Computed values

According to r²SCAN, substitutional P on the Co sublattice at the B20 CoSi(001)/Ta-terminated WC-type TaN(0001) coincidence interface (substitutional solute on the Co sublattice at 1.1 Å from the interfacial plane, 1.54 nm² per solute, 8:21 supercell matching, rotation 0°, in-plane strain in TaN of -0.5% and -1.5%) (remark: not checked against measurements; an idealized interface, with no sites tried inside the TaN; r2SCAN probably overstates its magnetism; a lower, rearranged form isn't counted; the host has moments that may be an artifact; the interface was relaxed in a higher electronic state) has a solute binding energy relative to a substitutional site in bulk CoSi, negative if bound of -2.64 eV.
According to r²SCAN with half a core hole, an O atom (neighbours Zn at 1.97 Å (which has 4 O), Zn at 2.02 Å (4 O), In at 2.15 Å (5 O), In at 2.32 Å (5 O)) in amorphous indium-zinc oxide (1:1 In:Zn) (no defects, quench #5, broadening = 1 eV, energy calibrated to expt. ZnO peak) (remark: such values missed their lab check; a learned potential made the glass) has an oxygen K-edge XAS onset (0.25 Mb cross-section threshold) of 531.54 eV, a spectral centroid Ec of the oxygen K-edge absorption in the range 528 to 548 eV of 538.25 eV, a position of the 1st of 4 absorption peaks at the O K edge of 533.7 eV, an E_peak (O K-edge XAS, 2nd of 4 peaks) of 535.1 eV, a position of the 3rd of 4 oxygen K-edge X-ray absorption peaks of 537.8 eV and an E_peak (O K-edge XAS, peak 4 of 4) of 541.7 eV.
At the r²SCAN on HSE06 geometries level, the O_{P}–Si_{In} center in In1 P1 (charge +1, spin 1/2, about Cs symmetry, nucleus: O with 1 Si at 1.62 Å and 1 In at 2.27 Å, part of the defect, 3.2 Å from the atom with the most spin) (remark: this charge is never the stable one; in a test radical the isotropic part was over 25% off the all-electron value) shows a ¹⁷O hyperfine coupling (Axx + Ayy + Azz)/3 of -120 MHz and an anisotropic part b of the ¹⁷O hyperfine interaction (A∥ = a_iso + 2b) of -4.82 MHz.
At the DD-PBE0 on HSE06 geometries level, Pd_{Zr} in monoclinic ZrO2 (charge -1, spin 1/2, about C1 symmetry, nucleus: O with 1 Pd at 1.97 Å and 2 Zr at 2.06 to 2.09 Å, 1.97 Å from the atom with the most spin) shows a ¹⁷O hyperfine coupling (Axx + Ayy + Azz)/3 of -9.60 MHz, an anisotropic part b of the ¹⁷O hyperfine interaction (A∥ = a_iso + 2b) of -3.81 MHz, a ¹⁷O quadrupole coupling constant of -6.51 MHz and a ∫(ρ↑ − ρ↓) dV over the atom's Voronoi cell of 0.018 electrons.
According to rev-vdW-DF2, Ir(cod)Cp adsorbed on Ir(111) precovered with 5.6 NH per nm² (1.61 nm² cell, cod: 1,5-cyclooctadiene) (remark: this method missed its lab check on clean surfaces; the layer has a lower arrangement that the search missed; the search may have missed a lower arrangement of the layer; it binds differently on the clean surface) has a change in adsorption energy relative to the clean surface (positive = weaker binding) of 0.19 eV.
According to r²SCAN on HSE06 geometries, Tc_{Ti} in rutile TiO2 (charge +1, spin 1, about C2 symmetry, nucleus: Ti with 6 O at 1.91 to 2.07 Å, 3.63 Å from the atom with the most spin, mean of 2 alike) has a ∫(ρ↑ − ρ↓) dV over the atom's Voronoi cell of 0.015 electrons.
According to HSE06, As_{Te} in Te1 Zn1 (charge state -1) has an As-Zn bond length (4 nearest Zn atoms) of 2.41 angstrom and a radial force constant kr between As and each of its 4 nearest Zn neighbours of 5.8 eV/Å².
According to PBE0-D3(BJ)//ωB97X-D3(BJ), the gas-phase addition MoOCl3 + SiH2Cl2 → Mo(SiH2ClO)Cl4 (remark: not checked against measurements) has a ΔH‡ (298 K, doublet path, vs. separated reactants) of 47.5 kJ/mol.